First-principles data

CaAgSeI (R-3m)
functional: r2SCAN+rVV10
zz component of the Ag electric-field-gradient tensor in its principal axis system: -1.20 ×10²¹ V/m²
quadrupole asymmetry parameter for silver: 0.00
zz component of the Ca electric-field-gradient tensor in its principal axis system: 0.26 ×10²¹ V/m²
quadrupole asymmetry parameter for calcium: 0.00
magnitude of C_Q(Ca): 0.254 MHz
highest Ca NQR frequency: 0.055 MHz

NiPTe (Pmn21)
functional: r2SCAN meta-GGA
zz component of the P electric-field-gradient tensor in its principal axis system: 7.17 ×10²¹ V/m²
quadrupole asymmetry parameter for phosphorus: 0.11
zz component of the Ni electric-field-gradient tensor in its principal axis system: 2.41 ×10²¹ V/m²
quadrupole asymmetry parameter for nickel: 0.22
magnitude of C_Q(Ni): 9.46 MHz
highest Ni NQR frequency: 4.77 MHz

cubic Rb₄CaMn₃F₁₂ (rubidium calcium manganese fluoride) (Im-3m)
functional: r2SCAN+U
zz component of the Rb electric-field-gradient tensor in its principal axis system: 1.47 ×10²¹ V/m²
quadrupole asymmetry parameter for rubidium: 0.00
magnitude of C_Q(Rb): 4.75 MHz
highest Rb NQR frequency: 2.38 MHz
zz component of the Ca electric-field-gradient tensor in its principal axis system: 0.00 ×10²¹ V/m²
zz component of the Mn electric-field-gradient tensor in its principal axis system: -1.87 ×10²¹ V/m²

monoclinic Bi1 F1 O4 Te1 (C2/m)
functional: r2SCAN meta-GGA
zz component of the F electric-field-gradient tensor in its principal axis system: 7.78 ×10²¹ V/m²
quadrupole asymmetry parameter for fluorine: 0.35